Computed values

When the gas-phase ion-pair formation e⁻ + AlBr3(PMe3) → AlBr2(PMe3)⁺ + Br⁻ + e⁻ is calculated with CCSD(T)//ωB97X-D3(BJ) (remark: not checked against measurements), the thermodynamic threshold (T = 0 K) is 6.90 eV.

We ran r²SCAN-D4//ωB97X-D3(BJ) on the gas-phase dissociative electron attachment e⁻ + BMe3(thf) → BMe2(thf)⁻ (as loosely held pieces) + CH3 (thf: tetrahydrofuran) (remark: not checked against measurements) and found that its thermodynamic threshold (T = 0 K) is 4.19 eV.